DFT results

AlLaSeS (Pm) was studied in HISS, where its calculated band gap equals 1.7 eV.